DFT results

We ran r2SCAN on LiGdOSe (R-3m) and found that its calculated least direct gap is 2.75 eV.
We ran HSE06 on PbFCl-type calcium hydride chloride and found that its calculated least direct gap is 4.97 eV.
We ran HSE06 on the strontium cadmium tin sulfide SrCdSnS₄ (I4̄) and found that its calculated least direct gap is 3.20 eV.
We ran HSE06 on CuTaN2 (P63/mmc) and found that its calculated least direct gap is 2.06 eV.